Compound; Space group; System; Functional; Remark; Result
RbNa5As2; No. 71; neutral arsenic-site vacancy, relative to the pure elements, supercell of 32 atoms; DFT (r2SCAN); -; formation energy E_f 2.67 eV
Ba2Sr4Bi3O2; I4/mmm; (100) surface, 7.6 Å film; hybrid DFT (HSE06); -; calculated electronic band gap 0.00 eV
Mg3Sn2ZnO6; No. 6; selenium-on-oxygen substitution (next to 1 Mg and 3 Sn), 1 out of 24; DFT-LDA; doubtful: it includes the strain energy of another functional's geometry; substitutional energy 3.90 eV
BaSrHf2O6; No. 6; -; DFT-LDA; -; average electron effective mass 0.53 m_0